First-principles data

Zr$_4$PdCuGe$_4$P$_2$S$_2$ (P$\bar{4}$m2, tetragonal)
functional: r²SCAN
modulus of rigidity: 69 GPa
Young modulus: 176 GPa

BaPdPt$_2$ (R$\bar{3}$m, rhombohedral)
functional: r²SCAN
ρ$_{calc}$: 12.99 g/cm³
decomposition energy ΔE$_d$ (compound minus competing phases): -2 meV per atom
cohesive energy (E$_{coh}$): 5.06 eV per atom
N(E$_F$): 0.64 per eV per atom

LiB$_2$C$_2$ (R$\bar{3}$m, rhombohedral), (0001) surface
functional: optB88-vdW
electron work function: 6.13 eV

NiPd$_3$Ge$_4$ (P2$_1$/m, monoclinic)
functional: r²SCAN
modulus of rigidity: 55 GPa
Young modulus: 147 GPa

chalcopyrite ZnSnP2 (I-42d)
functional: HSEsol
calculated energy band gap: 1.74 eV
lab value: band gap 1.66 eV (chalcopyrite, at Γ)

K3Bi2V3O12 (C2/c)
functional: r²SCAN
E$_f$: -2.29 eV per atom

NaPb$_3$SnV$_3$O$_{12}$ (P$\bar{3}$, trigonal), (2$\bar{1}$$\bar{1}$1) surface
functional: r²SCAN
γ$_{surf}$: 0.37 J/m^2

CoRhSi (Pnma)
functional: r²SCAN
ρ$_{calc}$: 8.74 g/cm³
decomposition energy ΔE$_d$ (compound minus competing phases): 30 meV per atom
cohesive energy (E$_{coh}$): 5.50 eV per atom
N(E$_F$): 0.69 per eV per atom

Zn$_{12}$Sn$_5$Si$_7$N$_{24}$ (P1, triclinic), ($\bar{1}$11) surface
functional: r²SCAN
remark: may be polar
γ$_{surf}$: 1.88 J/m^2

Ca$_2$Au$_3$Sb (Pmm2, orthorhombic)
functional: r²SCAN
average energy of a set of vacancies: 0.79 eV

LaAcGaN$_3$ (C2/c, monoclinic)
functional: r2SCAN+rVV10
mean atomic volume: 16.1 Å^3/atom

BaTa$_2$Se$_4$ (Pbcn, orthorhombic)
functional: HSE06
calculated energy band gap: 0.91 eV